First-principles data

clean Rh(111) surface, band of the Al-Cl stretch of Cl bonded to Al (one mode per cell) at the reacting site after the step AlCl3 → AlCl2* + Cl*, computational cell 1.0 nm² in area | r2SCAN+rVV10 (remark: such values missed their lab check in r2SCAN+rVV10; the product may have lower forms) | harmonic frequency 553 cm⁻¹
amorphous InGaZnO₄ capped with amorphous SiO₂ (model no. 2), added N atom (bonded to 2 Si at 1.67 to 1.69 Å and 1 In at 2.13 Å; 1.7 Å into the amorphous SiO2 from the interface) at an O vacancy with added N (charge -1; 1.7 Å into the amorphous SiO2 from the interface) in a stack | HSE06 ΔSCF (remark: atoms' shifts narrowly missed their lab check; one small model of the interface) | N 1s core level to amorphous InGaZnO₄ VBM energy separation (calibrated to one measured peak) 393.79 eV
the reaction WO2Cl2* → WOCl2* + O* on Si-terminated tetragonal WSi2(112) precovered with 4.0 N(CH3)2 per nm², 1.24 nm² cell | harmonic transition-state theory on optB88-vdW//rev-vdW-DF2 (remark: the same calculation in rev-vdW-DF2 missed its lab check on clean surfaces' barriers; the surface itself rearranges; the layer rearranges into a higher form than its reference, and a lower one may exist; may be too fast, as any rise to the separated fragments isn't counted) | lg(k_fwd/s⁻¹) at 200 °C 3.8 | lg(k_fwd/s⁻¹) at 300 °C 5.4 | lg(k_fwd/s⁻¹) at 400 °C 6.5
NH₃-promoted Si–N hydrolysis of the silicon nitride model cluster Si(NHSiH₃)(NH₂)₂-NHSiH₃ in water, 1 M etchant, 3 more waters treated explicitly, associative channel | ωB97M-V/C-PCM//B3LYP-D4 (remark: this method missed its lab check) | Gibbs free energy of the reactant complex relative to the separated reactants at 25 °C 31.0 kJ/mol | Gibbs free energy of the first transition state (Si-O bond formation and H transfer) relative to the separated reactants at 25 °C 80.6 kJ/mol | relative Gibbs energy of intermediate 1 (adduct, 25 °C, separated reactants = 0) 77.1 kJ/mol | ΔG of the second intermediate vs. separated reactants (adduct, 25 °C) 9.6 kJ/mol | Gibbs free energy of TS3 (2 H transfers) relative to the separated reactants at 25 °C 65.9 kJ/mol | ΔG(INT3, adduct) vs. separated reactants at 25 °C 49.1 kJ/mol
initially clean ZrN(100) after adsorption of 1.2 I atoms per nm², removal of one surface atom as ZrI(g), periodic surface cell, 0.84 nm² in area | RPBE//r2SCAN+rVV10 (remark: not checked against measurements; an upper bound) | ΔE_rem (minimum over sites found, any ligands supplied by the surface) 7.80 eV
O in-diffusion at the Si/Ti-terminated C54-TiSi₂(131) surface, axes a < b < c, the most weakly bound atom of an adsorbed layer of 5.4 O atoms/nm² (4 per cell), with the others left on the surface, from its most stable site up to 2.15 Å deep to that 2.15 to 4.3 Å deep | rev-vdW-DF2 + harmonic transition-state theory (remark: not checked against measurements; metastable, as a structure with another adatom moved lies lower) | rate constant at 200 °C expressed as log₁₀(k/s⁻¹) 3.0 | rate constant at 300 °C expressed as log₁₀(k/s⁻¹) 4.7 | rate constant at 400 °C expressed as log₁₀(k/s⁻¹) 5.9
GeH(OH)₂–SiH₃ + H₃O⁺(aq) (Ge–Si acid hydrolysis, SiGe cluster model), reactants plus 3 explicit H2O, etchant conc. 1 M, dissociative mechanism | ωB97M-V/SMD//B3LYP-D4 (remark: this method missed its lab check; no saddle was found, so a constrained structure stands in for it; probably too high, as the hydronium must stay beside the bond) | ΔEel(TS2, Ge–O formation) vs. separated reactants 90.8 kJ/mol
B-Nb₂O₅, lead dopant on a niobium site | r2SCAN with HSE06 band edges (remark: this method missed its lab check) | max. stable charge state q 1 e | lowest stable defect charge state -3 e
surface-hydroxylated α-Al₂O₃(0001) with bridge-bonded OH at an areal density of 15.3 nm⁻², band of the bend of OH bonded to Mo (mixed with the Mo-O stretch of O bonded to Al and Mo; one mode per cell) at the reacting site after the step O-MoF5* + H2O → O-MoF4(OH)* + HF (earlier: MoF6 binds at O-H and loses F as HF), computational cell 1.4 nm² in area | GGA-PBEsol (remark: not checked against measurements; the product may have lower forms) | absolute IR intensity A per cell (E-field perpendicular to the surface) 0.5 km/mol
TS of the ligand exchange WH(O)₂Cl(g) + AlH₃(g) → WH₂(O)₂(g) + AlH₂Cl(g), singlet PES, step 1/2 | ωB97X-D3(BJ) | Al–Cl distance (bond formed in the reaction) 3.91 angstrom | Mayer bond order (MBO) of the Al–Cl bond created during the reaction 0.00
α-cristobalite SiO₂(101) at a hydroxyl coverage of 4.9 nm⁻² (one OH per silanol Si), reaction Al-O-H* + SiH(NMe2)3 → Al-O-SiH(NMe2)2* + HNMe2 (next cycle's ligand exchange; following O-H* + AlMe3 → O-AlMe2* + CH4 and then O-AlMe2* + H2O → O-AlMe(OH)* + CH4 and then O-AlMe(OH)* + H2O → O-Al(OH)2* + CH4; the grafted Al is bonded to one O and one OH of the surface), simulation box cross-sectional area: 1.63 nm2 | r2SCAN+rVV10 (remark: the saddle covers only part of the step; the starting surface has a lower form) | lower bound on the imaginary frequency of the transition state 353 cm⁻¹
Pd migration along the Ti-terminated Rh(111)/TiN(111) coincidence interface, lattices matched 16:13 by surface cells, in-plane rotation 13.9°, TiN lattice strained to fit by -0.4% and -0.4% | RPBE (remark: the same calculation in r2SCAN missed its lab check; an idealized interface; metastable, as the host can rebuild around the defect) | [1̄01] diffusion activation energy, migration plus any defect formation 2.93 eV | [12̄1] diffusion activation energy, migration plus any defect formation 2.93 eV | minimum activation energy over directions, referenced to bulk diffusion -0.38 eV | Qgb − Qv + E_seg (minimum over directions, E_seg < 0 for segregation) -0.54 eV
a Si dangling bond (backed by three Si) with added NH2 near the interface of HfO2 on Si(001), 0.7 Å into the Si from interface 2, the lower (001) face of Si against HfO2 | HSE (remark: one site in one model; the passivant also bonds to other atoms; its depth differs with its charge) | net magnetic moment (spin only) in charge state 0 0.00 μ_B
hafnium oxide (HfO₂) (P4₂/nmc), rhodium dopant on a hafnium site | DD-RSH-CAM (remark: this charge state isn't settled) | nearest-neighbour distance dNN of Rh (neighbour: O), charge +7 1.77 angstrom | Rh dopant offset from the lattice site at q = +7 0.14 angstrom | nearest-neighbour distance dNN of Rh (neighbour: O), charge +6 1.82 angstrom | Rh dopant offset from the lattice site at q = +6 0.54 angstrom | nearest-neighbour distance dNN of Rh (neighbour: O), charge +2 1.88 angstrom | Rh dopant offset from the lattice site at q = +2 0.31 angstrom
baddeleyite (ZrO₂), complex formed by a nitrogen dopant on an oxygen site and a scandium dopant on a zirconium site, charge -1, spin 1/2, on the O site with 4 Zr at a mean 2.21 Å, about C1 symmetry, nucleus: Sc with 6 O at 2.03 to 2.26 Å and 1 N at 2.56 Å, part of the defect, 2.56 Å from the atom with the most spin | r2SCAN on HSE06 geometries (remark: transition-metal guests' couplings missed their lab check; this charge is never the stable one) | scandium-45 isotropic hyperfine constant -1.42 MHz | ⁴⁵Sc dipolar hyperfine coupling constant T (A∥ = a_iso + 2T) 5.61 MHz
hexagonal La₂O₃ (P3̄m1), vanadium dopant on a lanthanum site, charge +1, spin 1/2, about Cs symmetry, nucleus: La with 7 O at 2.36 to 2.64 Å, 4.0 Å from the atom with the most spin, mean of 2 alike | HSE (remark: hardly checked against measurements for such a metal; the isotropic part lacks core polarization) | principal ¹³⁹La hyperfine coupling of smallest magnitude -0.86 MHz | intermediate-magnitude principal value of the HFC tensor A(¹³⁹La) -0.96 MHz | ¹³⁹La A-tensor principal component (largest in magnitude) -2.06 MHz
GeSe₂ glass, reaction Ge-Se + HF → Ge-F + H-Se of one molecule with one Ge-Se bond, one scissile bond of 2.44 Å selected for a low-lying transition state, with 2 Se around the target Ge and 2 Ge around the leaving Se, whose other bond is at 94° to it | rev-vdW-DF2 on r2SCAN+rVV10 geometries (remark: barely checked against measurements; a learned potential made the glass; probably about 0.2 eV too low, to judge by coupled cluster on molecules; the attacked bond doesn't fully break) | E(TS) − E(free molecule) − E(empty glass) 0.44 eV | activation energy Ea from the lowest-energy pre-reaction state at the bond 0.81 eV
ZnTe (F-43m) with Li on 3.12% of the Zn sites (5.6×10²⁰ cm⁻³), periodic array of neutral dopants, at the undoped r2SCAN+rVV10 lattice, no spin-orbit coupling | LAK on r2SCAN geometries (remark: the same calculation in HSE06 missed its lab check) | computed bandgap shift of the undoped host with the same number of holes and a uniform compensating background 0.003 eV | increase in the optical gap ΔEg,opt (undoped host, equal hole density in jellium) 0.293 eV | hole effective mass from the plasma frequency (undoped host in jellium, same p) 0.530 m0 | unscreened plasmon energy of the undoped host at matched hole density in a homogeneous neutralizing background 1.20 eV
zinc-blende GaP (F-43m), interstitial Pt | HSE (remark: a lower state may be missing; a further charge may be stable; this method missed its lab check) | lowest stable defect charge state 0.00 e
Ga segregant at the N-terminated Cu(111)/WC-type TaN(0001) coincidence interface, Cu-site substitutional solute 2.9 Å off the interface plane, 1 solute per 0.66 nm², 4:3 surface-cell ratio, 30° in-plane rotation, TaN under -0.6% and -0.6% strain | r²SCAN (remark: not checked against measurements; an idealized interface, with no sites tried inside the TaN) | segregation energy from substitutional solution in bulk copper (negative when the solute is bound) 0.02 eV
ordered Hf₀.₅Zr₀.₅O₂ (Pc), complex formed by an yttrium dopant on a hafnium site and an yttrium dopant on a zirconium site, ordered alloy, lowest-energy configuration for each charge state | r²SCAN (remark: not checked against measurements) | lowest eigenvalue of the elastic dipole tensor in charge state 0 (positive for lattice expansion) 13.9 eV | intermediate eigenvalue of the elastic dipole tensor in charge state 0 (positive for lattice expansion) 28.1 eV | elastic dipole tensor, max. principal value (q = 0, > 0 for expansion) 31.1 eV
reaction CH4* → CH3* + H* on Si-terminated tetragonal MoSi2(112) precovered with 6.5 CH3 per nm², slab area 1.24 × 10⁻¹⁴ cm² per cell | harmonic transition-state theory on optB88-vdW//rev-vdW-DF2 (remark: the same calculation in rev-vdW-DF2 missed its lab check on clean surfaces' barriers; the surface itself rearranges; the layer has a lower arrangement that the search missed; may include a further rebuilding of the surface) | lg(k_fwd/s⁻¹) at 200 °C -10.6 | lg(k_fwd/s⁻¹) at 300 °C -6.9 | lg(k_fwd/s⁻¹) at 400 °C -4.3
elementary step Hf(NH₃)I₂* → Hf(NH₂)I₂* + H* at the Hf/N-terminated (100) surface of HfN | r2SCAN+rVV10//rev-vdW-DF2 (remark: this method puts whole depositions too far uphill) | ΔEr (each adsorbed species calculated separately) -1.54 eV
rhombohedral LaAlO₃, complex formed by an aluminum monovacancy and an interstitial hydrogen atom, charge state -2, C1 symmetry | HSE06 at r2SCAN's lattice (remark: the structure changed as it relaxed) | length of the defect's H-O bond 0.976 angstrom | d(H···O) from the defect H to the closest acceptor it faces 2.14 angstrom
(001)-oriented monoclinic HfO₂ on amorphous SiO₂, O atom (bonded to 1 H at 0.97 Å and 2 Hf at 2.03 to 2.18 Å; bonded to the added H; 0.1 Å into the monoclinic HfO2 from the interface) at an O vacancy with added 2 H (charge +4; 0.5 Å into the amorphous SiO2 from the interface) in a stack | r2SCAN ΔSCF on HSE06 geometries (remark: atoms' shifts narrowly missed their lab check; one small model of the interface; atoms move off their sites; the passivant doesn't stay bonded at the defect) | O 1s core-level shift relative to the mean binding energy inside the defect-free monoclinic HfO₂ 2.94 eV
initially clean (101̄0) surface of GaN after 2.0 N per nm² have each been replaced by 3 Br, periodic surface cell, 0.99 nm² in area | HSE06//r2SCAN+rVV10 | valence band maximum of the slab's upper half relative to vacuum -7.38 eV | LUMO energy of the top half of the slab with respect to the vacuum level -3.79 eV
atomic N on Me-amd/Ir(111) (2.5 Me-amd per nm²), 1.61 nm² cell, Me-amd: N,N'-dimethylacetamidinate | RPBE//rev-vdW-DF2 (remark: the same calculation in rev-vdW-DF2 missed its lab check on clean surfaces) | formation energy w.r.t. NH₃(g) + H₂(g) 0.73 eV
bare Ga₂O₃(010) in its β phase, ordered monolayer of the carboxylic acid C13H26O2 (R-COOH → RCOO* + H*, R = dodecyl, H* on a surface anion) | optB88-vdW on rev-vdW-DF2 geometries (remark: this kind of calculation missed its lab check) | optimal packing density among 1.46, 2.91 and 4.37 (lowest energy per molecule) 1.46 molecules/nm²
otherwise clean germanium (001)-(2×1) surface, reaction BCl2* → BCl* + Cl* (decomposition of an adsorbed fragment; the group's Cl moves to a surface Ge atom that is three or more bonds from its site, and its B atom bonds to a surface Ge atom that is bonded to its site) at neighbouring atoms of two dimers in one row (Ge-BCl2 and Ge-Cl), slab model with a 2.56 nm² lateral cell | RPBE//r2SCAN+rVV10 (remark: r2SCAN+rVV10 missed its lab check on barriers) | E_act 1.08 eV
reaction RuCp2* + H* → Ru(Cp)* + CpH* on Al/Ru-terminated RuAl(110) | RPBE//rev-vdW-DF2 (remark: the path may rise further; a lower path, on which other bonds change too, may exist; only an estimate, as no saddle converged) | E_act vs. separately adsorbed reactants 1.61 eV
bare Ni(111) surface, ordered monolayer of the phosphonic acid C12H27O3P (R-PO(OH)2 → RPO3H* + ½ H2, R = dodecyl), coverage 4.81 molecules nm⁻², 1 per surface cell | r2SCAN+rVV10 on rev-vdW-DF2 geometries (remark: not checked against measurements) | average reaction energy per adsorbate (uncoated surface and gas as reference, negative = favourable) -2.79 eV | WF of the uncoated surface 5.02 eV
W-doped rutile GeO₂ (P42/mnm) with 6.25% of the Ge sites substituted (2.2×10²¹ cm⁻³), neutral-dopant supercell, cell held at the pristine r2SCAN lattice, point symmetry mmm at the site, spin-orbit coupling omitted | HSE06 on r2SCAN geometries (remark: not checked against measurements; another form is close in energy, and other methods may prefer it) | band centre of the lowest spin-minority W d band within the conduction band, measured from the valence band maximum 5.38 eV | low-energy edge of the first minority-spin tungsten d level in the conduction band, referenced to the valence band top 5.36 eV | top of the lowest minority-spin W d level in the conduction band above the valence band edge 5.41 eV | fractional occupation of the lowest minority-spin W d level in the CB 0.0 % | share on W of the lowest minority-spin W d level in the conduction band 67 %